r2SCAN+rVV10 run on magnesium cadmium telluride Mg4CdTe5 (space group P3m1, trigonal) finished: distance between the nearest magnesium and tellurium atoms = 2.78 Å, distance between the nearest cadmium and tellurium atoms = 2.82 Å
r²SCAN run on Ba5Si8O21 (space group C2/c) finished: distance between the nearest silicon and oxygen atoms = 1.58 Å, distance between the nearest barium and oxygen atoms = 2.64 Å
r²SCAN run on intermetallic HfZrGa (space group Fmmm, orthorhombic) finished: closest Ga–Ga contact distance = 2.69 Å, distance between the nearest hafnium and gallium atoms = 2.84 Å, closest Zr–Zr contact distance = 2.84 Å
r2SCAN+U run on Mn(SO4)F (space group C2/c, monoclinic) finished: distance between the nearest sulfur and oxygen atoms = 1.46 Å, distance between the nearest manganese and oxygen atoms = 1.90 Å, distance between the nearest manganese and fluorine atoms = 1.93 Å
r²SCAN run on nickel phosphide Ni3P (space group Cmcm, orthorhombic) finished: distance between the nearest nickel and phosphorus atoms = 2.22 Å
r²SCAN run on copper indium chromium sulfide CuInCr4S8 (space group F-43m, cubic) finished: distance between the nearest copper and sulfur atoms = 2.31 Å, distance between the nearest chromium and sulfur atoms = 2.39 Å, distance between the nearest indium and sulfur atoms = 2.44 Å
r²SCAN run on monoclinic double perovskite Sr2HoNbO6 finished: distance between the nearest niobium and oxygen atoms = 2.00 Å, distance between the nearest holmium and oxygen atoms = 2.23 Å, distance between the nearest strontium and oxygen atoms = 2.51 Å
r²SCAN run on zirconium selenide Zr9Se2 (space group I41/amd, tetragonal) finished: distance between the nearest zirconium and selenium atoms = 2.66 Å, closest Zr–Zr contact distance = 2.92 Å